Calculated properties

[DFT-PBEsol] CsScMnI₆ (space group P312), +3% equibiaxial strain in (0001): lattice parameter a = 7.537 Å, c-axis lattice parameter = 8.381 Å, mass density = 4.004 g cm⁻³, mean distance to the closest neighbouring atom = 2.979 Å, d_min(Mn–first shell) = 2.873 Å, distance from Mn to its farthest first-shell neighbor = 2.873 Å